Simulation summary

Compound; System; Functional; Length of the new Ti-N bond in the product [Å]
β-Si3N4(0001) terminated with 6.0 NH2 and 6.0 NH groups per nm²; reaction N-H* + TiF4 → N-TiF3* + HF (first ligand exchange), calculated in a cell of 1.50 square nanometers; r²SCAN+rVV10; 1.83